DFT-r2SCAN predicts that Br–Ge₂Si₃–CH3 with a sheet electron concentration of 1.2×10¹³ cm⁻² has an electric-field-induced band gap shift of 185 meV and a capacitance-equivalent oxide thickness of 1.61 nm.
LDA (rigid bands) predicts that H|Ge1Si1|Cl at +2.5% strain with 15×10¹² electrons per cm² has an electric-field-induced band gap shift of -16 meV.